According to LAK with a full core hole on r²SCAN geometries, an O atom (neighbours Zn at 1.95 Å (which has 4 O), Zn at 1.96 Å (4 O), Zn at 2.01 Å (4 O), Zn at 2.11 Å (4 O); 2.0 Å from the defect) at an O vacancy (charge +2; the missing O was bonded to 1 Ga and 3 Zn; nearest metals Zn at 2.0 Å, Zn at 2.1 Å, Zn at 2.1 Å, Ga at 2.5 Å and Zn at 3.2 Å) in amorphous 1:3:6 indium-gallium-zinc oxide (1 eV broadening, energy scale calibrated to ZnO's measured peak) (remark: not checked against measurements; a learned potential made the glass) has an O K-edge σ_abs at peak 1 of 4 of 1.08 Mb, a cross section at the 2nd of 4 maxima in the O K-edge NEXAFS of 0.77 Mb, an oxygen K-edge X-ray absorption cross section at peak 3 of 4 of 0.56 Mb and a cross section at the 4th of 4 maxima in the O K-edge XANES of 0.45 Mb. At the LAK with a full core hole on r²SCAN geometries level, an O atom (neighbours Zn at 1.97 Å (which has 4 O), In at 2.07 Å (5 O), Zn at 2.07 Å (4 O), In at 2.20 Å (5 O)) in melt-quenched amorphous InGaZnO₄ (quench rate 270 K/ps) (defect-free, quenched sample 5, 1 eV broadening, energy scale calibrated to ZnO's measured peak) (remark: not checked against measurements; a learned potential made the glass) shows an O K-edge σ_abs at peak 1 of 3 of 0.94 Mb, a cross section at the 2nd of 3 maxima in the O K-edge NEXAFS of 1.18 Mb and an oxygen K-edge X-ray absorption cross section at peak 3 of 3 of 0.38 Mb. At the r²SCAN with half a core hole level, an O atom (neighbours Ga at 1.86 Å (which has 4 O), Ga at 1.89 Å (4 O), Ga at 1.98 Å (3 O); 3.29 Å from the defect) at an O vacancy (charge 0; the missing O was bonded to 2 In, 1 Ga and 1 Zn; nearest metals In at 1.7 Å, Ga at 1.8 Å, In at 2.7 Å, Zn at 2.7 Å and Ga at 3.6 Å) in amorphous 3:1:2 indium-gallium-zinc oxide (1 eV broadening, energy scale calibrated to ZnO's measured peak) (remark: not checked against measurements; a learned potential made the glass) shows an O K-edge σ_abs at peak 1 of 2 of 1.43 Mb and a cross section at the 2nd of 2 maxima in the O K-edge NEXAFS of 0.99 Mb. According to r²SCAN with half a core hole, an O atom (neighbours Zn at 1.93 Å (which has 4 O), Zn at 1.94 Å (4 O), Zn at 1.95 Å (4 O), Zn at 1.97 Å (4 O)) in amorphous Ga-Zn oxide (Ga:Zn = 1:5) (defect-free, quenched sample 7, 1 eV broadening, energy scale calibrated to ZnO's measured peak) (remark: not checked against measurements; a learned potential made the glass) has an O K-edge σ_abs at peak 1 of 2 of 1.37 Mb and a cross section at the 2nd of 2 maxima in the O K-edge NEXAFS of 1.06 Mb. According to LAK with a full core hole on r²SCAN geometries, an O atom (of a hydroxyl; neighbours Ga at 1.88 Å (which has 4 O), Ga at 1.96 Å (6 O); H at 0.978 Å; 0.98 Å from the defect) at interstitial H (charge +1; as a hydroxyl; nearest metals Ga at 2.4 Å, Ga at 2.5 Å, Ga at 2.5 Å, Ga at 2.6 Å and Ga at 3.0 Å) in amorphous Ga2O3 (1 eV broadening, energy scale calibrated to ZnO's measured peak) (remark: not checked against measurements; a learned potential made the glass) has an O K-edge σ_abs at peak 1 of 2 of 1.52 Mb and a cross section at the 2nd of 2 maxima in the O K-edge NEXAFS of 0.98 Mb. At the r²SCAN with half a core hole level, an O atom (neighbours Ga at 1.91 Å (which has 5 O), In at 2.13 Å (5 O), Zn at 2.17 Å (4 O), In at 2.30 Å (6 O)) in amorphous 2:1:2 indium-gallium-zinc oxide (defect-free, quenched sample 7, 1 eV broadening, energy scale calibrated to ZnO's measured peak) (remark: not checked against measurements; a learned potential made the glass) shows an O K-edge σ_abs at peak 1 of 2 of 1.30 Mb and a cross section at the 2nd of 2 maxima in the O K-edge NEXAFS of 1.01 Mb. At the r²SCAN with half a core hole level, an O atom (neighbours Ga at 1.85 Å (which has 5 O), Ga at 2.04 Å (5 O), Zn at 2.05 Å (5 O), In at 2.15 Å (6 O)) in amorphous 3:2:1 indium-gallium-zinc oxide (defect-free, quenched sample 4, 1 eV broadening, energy scale calibrated to ZnO's measured peak) (remark: not checked against measurements; a learned potential made the glass) shows an O K-edge σ_abs at peak 1 of 3 of 1.23 Mb, a cross section at the 2nd of 3 maxima in the O K-edge NEXAFS of 0.94 Mb and an oxygen K-edge X-ray absorption cross section at peak 3 of 3 of 1.29 Mb. At the r²SCAN with half a core hole level, an O atom (neighbours Zn at 1.90 Å (which has 4 O), Zn at 1.92 Å (4 O), Zn at 1.96 Å (4 O), In at 2.22 Å (5 O)) in amorphous InZnO_x (In/Zn = 1/5) (defect-free, quenched sample 1, 1 eV broadening, energy scale calibrated to ZnO's measured peak) (remark: not checked against measurements; a learned potential made the glass) shows an O K-edge σ_abs at peak 1 of 3 of 1.04 Mb, a cross section at the 2nd of 3 maxima in the O K-edge NEXAFS of 1.11 Mb and an oxygen K-edge X-ray absorption cross section at peak 3 of 3 of 0.46 Mb. According to r²SCAN with a full core hole, an O atom (of a hydroxyl; neighbours In at 2.17 Å (which has 6 O), In at 2.25 Å (6 O), In at 2.25 Å (5 O); H at 0.987 Å; 0.99 Å from the defect) at interstitial H (charge +1; as a hydroxyl; nearest metals In at 2.6 Å, In at 2.7 Å, In at 2.7 Å, In at 2.8 Å and In at 2.8 Å) in amorphous InZnO_x (In/Zn = 5/1) (1 eV broadening, energy scale calibrated to ZnO's measured peak) (remark: not checked against measurements; a learned potential made the glass) has an O K-edge σ_abs at peak 1 of 2 of 1.22 Mb and a cross section at the 2nd of 2 maxima in the O K-edge NEXAFS of 1.30 Mb. According to r²SCAN with a full core hole, an O atom (neighbours Zn at 1.88 Å (which has 4 O), In at 2.07 Å (5 O), In at 2.09 Å (6 O)) in amorphous 2:3:1 indium-gallium-zinc oxide (defect-free, quenched sample 4, 1 eV broadening, energy scale calibrated to ZnO's measured peak) (remark: not checked against measurements; a learned potential made the glass) has an O K-edge σ_abs at peak 1 of 4 of 0.99 Mb, a cross section at the 2nd of 4 maxima in the O K-edge NEXAFS of 0.60 Mb, an oxygen K-edge X-ray absorption cross section at peak 3 of 4 of 0.61 Mb and a cross section at the 4th of 4 maxima in the O K-edge XANES of 0.48 Mb. At the r²SCAN with a full core hole level, an O atom (neighbours Ga at 1.86 Å (which has 4 O), In at 2.14 Å (6 O), In at 2.32 Å (6 O), In at 2.39 Å (6 O)) in amorphous In-Ga oxide (In:Ga = 3:1) (defect-free, quenched sample 7, 1 eV broadening, energy scale calibrated to ZnO's measured peak) (remark: not checked against measurements; a learned potential made the glass) shows an O K-edge σ_abs at peak 1 of 2 of 1.36 Mb and a cross section at the 2nd of 2 maxima in the O K-edge NEXAFS of 0.86 Mb. According to r²SCAN with half a core hole, an O atom (of a hydroxyl; neighbours Ga at 2.10 Å (which has 6 O), In at 2.13 Å (6 O), In at 2.33 Å (5 O); H at 0.980 Å; 0.98 Å from the defect) at interstitial H (charge +1; as a hydroxyl; nearest metals Ga at 2.3 Å, In at 2.4 Å, Ga at 2.5 Å, In at 2.7 Å and Ga at 2.8 Å) in amorphous InGaO_x (In/Ga = 1/5) (1 eV broadening, energy scale calibrated to ZnO's measured peak) (remark: not checked against measurements; a learned potential made the glass) has an O K-edge σ_abs at peak 1 of 2 of 0.63 Mb and a cross section at the 2nd of 2 maxima in the O K-edge NEXAFS of 1.73 Mb.